{"formula": "SnO(SO4)", "sg": "C2/c", "case": "at 300 K", "xc": "r2SCAN", "median speed (heat carriers along the worst direction) [km/s]": 1.7, "median lifetime (heat carriers along the worst direction) [ps]": 5.2}
{"formula": "Na2In2IrO6", "sg": "C2/m", "xc": "r2SCAN shifted to the HSE06 gap", "direct absorption at 589 nm [per μm]": 38}
{"formula": "trigonal CsV(SO4)2", "sg": "P-3", "case": "for T = 300 K", "xc": "r2SCAN+U", "isotopically pure lattice thermal conductivity [W/(m K)]": 2.2, "lattice thermal conductivity in 100 nm grains [W/(m K)]": 1.8, "lattice thermal diffusivity [mm²/s]": 1.2, "heat capacity weighted anharmonic linewidth percent of frequency": 2.4}
{"formula": "monoclinic Fr2ZrW3O12", "sg": "C2", "case": "point defect Zr(W), Wyckoff 4c, x = 0.25, y = 0.73, z = 0.98, in the chemical potential limit that most favors the defect", "xc": "r2SCAN with HSE06 band edges", "formation energy with Fermi level at valence band top (charge -1) [eV]": 4.90, "formation energy with Fermi level at valence band top (charge -2) [eV]": 6.04}
{"formula": "La2RuIr3", "sg": "P63/mmc", "case": "193Ir Mössbauer spectrum", "xc": "r2SCAN", "quadrupole splitting (Ir) [mm/s]": -3.83, "field gradient Vzz (Ir) [×10²¹ V/m²]": -24.7, "field gradient's asymmetry (Ir)": 0.20}
{"formula": "hexagonal Y8IrIn3", "sg": "P6_3mc", "xc": "r2SCAN", "field gradient Vzz (Ir) [×10²¹ V/m²]": 9.38, "field gradient's asymmetry (Ir)": 0.00, "quadrupole coupling size (Ir) [MHz]": 185, "highest NQR line (Ir) [MHz]": 92.5}
{"formula": "I41md NbP(001) on P-4m2 AlGaAs2(100) [zincblende (110)]", "xc": "r2SCAN+rVV10", "remark": "this method failed a lab check: work of separation", "work of separation [J/m²]": 1.24}
{"formula": "film of NiAl(110) on KBr(001)", "xc": "r2SCAN+rVV10", "spacing [Å]": 3.42}